First-principles data

crystal; symmetry; system; theory; remark; electron affinity [eV]
Zn₄MgSe₅(100) surface; I4̄; 18.0 Å slab; HSEsol; -; 4.42
SnGeSi₄(100) surface; I4̄m2; slab thickness 8.0 Å, H-passivated; optPBE-vdW; -; 3.67
OsCrKO₆(112̄0) surface; P312; 10.2 Å slab; PBEsol; not the ground state; 5.48
Cu₂BeBr₄(100) surface; I4̄2m; 14.0 Å slab; PBEsol; -; 3.47
Ga4Al2AsSb5; C2; (100) surface, 12.8 Å film; HSE06; -; 4.01
InGa2P3; C2; (100) surface, 17.7 Å film; r²SCAN; -; 3.93
Ga₂Si₂O₇(110) surface; C2/m; 9.7 Å slab; HISS; -; 3.77
Sb₂SeTe₂; P1̄; 2D sheet, 1 monolayer; MGGAC; -; 4.19
CuAsSe₂; -; (100)-oriented slab, slab thickness of about 8 Å, indexed in the ordered cell, As atoms nearest the surface replaced with Bi; HISS; -; 3.93
MoK₂O₂S₂(001) surface; C2/c; 12.3 Å slab; HSEsol+SOC; -; 3.24
Na₃H₂I; -; (100)-oriented slab, thickness t ≈ 9 Å (ordered-cell indices); PBEsol+D3(BJ); -; 1.17
PtSSe; P-3m1; sheet, 1 layer; BEEF-vdW; doubtful; 5.21
MnKO₄; -; (001)-oriented slab, ~11 Å thick; HISS; -; 5.59
ZrGeO4; P21/c; (010) surface, 4.7 Å film; LDA; -; 5.07
WSTe; -; neutral W antisite on the Te site (W_Te) in a sheet, 48 atoms per supercell; EV93; doubtful; 4.47
Cd₂MgSSe₂(010) surface; Cmc2₁; 7.3 Å slab; PBEsol; -; 4.12
Cs2SnBr4I2; I4/mmm; (100) surface, 4.0 Å film; r²SCAN; -; 4.56
InHg₂Se(010) surface; C2/m; 10.2 Å slab; PBEsol; -; 4.46
CuGa2AsTe2; I-4m2; (100) surface, 10.4 Å film; MS0; -; 4.06
WAg₂Se₄; I4̄2m; 2D sheet, layer count 2; HSE06; -; 3.90
HgCd₂Se₂Te(112̄0) surface; P3m1; 4.4 Å slab; PBEsol; -; 3.76
Hf3BSe3; P21/m; (010) surface, 7.1 Å film; HSE06; doubtful; 4.11
MgZrN2; I41/amd; (110) surface, 7.9 Å film; PBEsol; -; 3.09
InGa2AsSb2; Imm2; (100) surface, 8.6 Å film; HSE06; -; 3.70
TlPS₃(110) surface; Immm; 20.5 Å slab; HSE06; -; 3.39
WSrO₄; -; (010)-oriented slab, slab thickness of about 12 Å, indexed in the ordered cell, O atoms nearest the surface replaced with S; HSE06; -; 4.05
HfMgO₃(101̄1) surface; R3̄; 13.1 Å slab; HSEsol; -; 2.19
AlGaIn₂Se₆(001) surface; C2/c; 10.5 Å slab; r²SCAN; -; 4.46
AuLiH₂(101̄0) surface; R3̄m; 9.1 Å slab; mBEEF; -; 4.04
Cs4RbCuSb2; R-3m; (11-20) surface, 12.7 Å film; PBEsol+D3; -; 0.84
BiSbSTe₂; Cm; 2D sheet, 1 monolayer; rev-vdW-DF2; doubtful; 4.27
In4GaP4As; I-4m2; (100) surface, 8.2 Å film; PBEsol; -; 4.01